Calculated properties

Ge10Si5C (P1), neutral V(Ge) center (site 10 of 10), cell size N_atoms = 32
functional: HISS
remark: doubtful: the average over energy may be far from the value at the Fermi level itself, and can even change the other way
DOS within ~0.4 eV of EF: 0.041 states/eV per atom

Ga2SiS (I-42d), (110) surface, 7.8 Å film
functional: HSE06
computed band gap Eg: 1.78 eV

Mg4Sc5Ni (P4/mmm)
functional: PBEsol
V/N: 21.3 Å^3/atom

HfZr2SnSe8 (P-3m1), Pb(Sn) center, site fraction 1/4
functional: r²SCAN+rVV10
ΔE_sub: 1.08 eV

(110)-oriented LaHfRh2 surface (P4/mmm), d_slab = 4.6 Å
functional: PBEsol
specific surface energy: 1.20 J m⁻²

LaOH (F-43m), neutral Li(i) center, cell size N_atoms = 24
functional: PBEsol+D3
remark: doubtful
total spin magnetic moment of the cell: 1 μ_B

BaCa3Zn2N2Sb2 (Pm)
functional: HSE06
formation energy from the elements: -0.81 eV per atom

BaMgBiH (P4/nmm)
functional: HSE06
computed band gap Eg: 1.18 eV

Li2ZnSnSe4 (Pc), Pb(Li) center (site 1 of 2), site fraction 1/8
functional: PET-OMat-S (machine-learned potential)
ΔE_sub: 2.02 eV

(110)-oriented Zr2VTe4 surface (C2/m), d_slab = 11.2 Å
functional: PET-OMat-S (machine-learned potential)
specific surface energy: 0.62 J m⁻²

Ni6In2N (Fm-3m)
functional: vdW-DF3-opt1
DOS within ~0.4 eV of EF: 0.617 states/eV per atom

(100)-oriented BaPt4Si4 surface (I4/m), d_slab = 8.4 Å
functional: PBEsol
specific surface energy: 1.35 J m⁻²

RhPt2Al3 (P4/mmm)
functional: PET-OMAD-S (machine-learned potential)
elastic constant C44: 86.07 GPa
Poisson's ratio (Voigt–Reuss–Hill average): 0.384
longitudinal wave velocity of the polycrystalline aggregate: 4.697 km/s
isotropic aggregate VS: 2.037 km/s
Debye temperature from elastic constants: 284.9 K

CoCu2Al4, (100) film, approximately 12 Å thick, indexed in the unit cell of the ordered structure
functional: r2SCAN
DOS within ~0.2 eV of EF: 0.489 states/eV per atom

CaGa2As2O7 (R32), N substituting for O (2-fold site), 1 in 21
functional: PBEsol
total spin magnetic moment of the cell: 1 μ_B
max. atomic spin moment ms: 0.625 μ_B

Sc5Si2Bi (Fmmm), neutral Si(Bi) center, 32-atom cell, chemical potentials of the pure elements
functional: PET-MAD-S 1.6 (machine-learned potential)
defect formation enthalpy ΔHf: 0.47 eV

MnFe2Si (Fm-3m), Co substituting for Si, 1 in 8
functional: PBEsol+DMFT
maximum dynamically screened moment of a d shell in the paramagnetic state: 2.572 μ_B
maximum short-time (τ = 0) d-shell moment: 2.943 μ_B

(101)-oriented Rh5Cu surface (P4/mmm), d_slab = 10.4 Å
functional: HSEsol
work function φ: 4.76 eV

YNiCuSi2 (I-4m2), neutral Cu(i) center, 25-atom cell, chemical potentials of the pure elements
functional: r2SCAN
defect formation enthalpy ΔHf: 2.93 eV

(001)-oriented KTlCl4 surface (I4_1/a), d_slab = 7.5 Å
functional: r2SCAN
IP: 8.02 eV

In2SnBr2I2 (P-1), neutral Br(I) center, cell size N_atoms = 35
functional: r2SCAN
computed largest energy gap near the Fermi level: 1.415 eV
computed gap between the highest occupied and lowest unoccupied levels: 1.415 eV

YAuCuSi2 (I-4m2), (100) surface, 8.1 Å film
functional: HSEsol
work function φ: 4.12 eV

Cs2LiCrBr6 (P-3m1)
functional: r2SCAN
cell parameter a: 7.578 angstrom
unit-cell parameter c: 6.404 angstrom
ρ_calc: 4.192 g/cm³
average nearest-neighbour interatomic distance: 2.798 angstrom
separation of the closest pair of atoms: 2.529 angstrom

chalcopyrite copper aluminum diselenide, C(Se) center, 3.12% C doping
functional: DD-RSH-CAM
remark: doubtful
total spin magnetic moment of the cell: 0.000 μ_B